Calculated properties

Formula, Case, Functional, Remark, log10 of the relative uptake rate on Mo(110) versus AlN at 250 °C, log10 of the relative uptake rate on Mo(110) versus AlN at 400 °C, log10 of the relative uptake rate on Mo(110) versus AlN at 550 °C
adsorbate-free Mo(110) paired with AlN(0001) bearing one NH2 or NH3 on each surface Al atom in a 3:1 ratio, "initial uptake of MoCl5 after the inhibitor (dimethylamino)trimethylsilane (100 Pa; a layer with a one-molecule gap in each cell wherever it stays), precursor gas at 10 Pa", transition-state theory on optB88-vdW//r2SCAN+rVV10 (no better than guessing on published processes), "r2SCAN+rVV10 missed its lab check on sticking probabilities; first steps on ideal surfaces, not a film's selectivity; this approach missed its lab check on selectivity; uptake on AlN may be too low; uptake on Mo(110) may be too high", 2.9, 3.4, 3.6